First-principles data

## an O vacancy near the interface of amorphous Al2O3 on bixbyite In2O3(001), 0.0 Å into the amorphous Al2O3 from interface 2, at a site bonded to 2 Al + 2 In
TASK results
remark: one site in one model; a metastable level in HSE06; a nearby site is lower; a lower state of another sort isn't counted; includes a wider rearrangement of the stack; not converged with the cell's size; a lower structure may be missing; the same calculation in HSE06 missed its lab check
+2/+1 transition level above the VBM of bixbyite In2O3: 2.35 eV